We ran GW (G0W0 from PBE) on InGaS2 [No. 187] and found that its calculated energy gap is 1.88 eV. When VHfCN [No. 119] (on the lattice of TiHfCN) is calculated with rev-vdW-DF2, the calculated energy gap is 0.00 eV. We ran PBE on La2Fe4Si3Sb [No. 99] and found that its magnetic moment is 0.00 μB per atom. We ran rVV10 on PbHgSe2 [No. 187] and found that its cell volume per atom is 36.5 A^3/atom. When ε-HFeO2 [No. 31] is calculated with PBEsol+U, the magnetic moment is 1.25 μB per atom. We ran PET-OMAD-S+D3(BJ) (machine-learned potential) on Sb4Se3SI4 [Pm] and found that its cell volume per atom is 27.7 A^3/atom. When pyrite-type silicon diarsenide is calculated with PBE+D3, the bulk elastic modulus is 82 GPa. We ran HSE06 on tetragonal perovskite PbVO3 (spins alternating (100) planes) and found that its magnetic moment is 0.00 μB per atom. When a sheet of Sn2ZrTe4Se2 is calculated with r²SCAN, the electronic density of states near the Fermi level (within about 0.2 eV) is 0.255 states/eV per atom. When MgCd2ZnTe4 [No. 6] is calculated with r²SCAN, the orientationally averaged effective hole mass (harmonic average) is 0.278 m_e. When Cd3Zn2S3Se2 [No. 8] (+1.5% uniaxial strain along [001]) is calculated with PBEsol, the CBM effective mass is 0.10 m_e. We ran SCAN on yttrium monotelluride [No. 187] (remark: doubtful: it includes the strain energy of another functional's geometry) and found that its formation enthalpy is -1.44 eV/atom.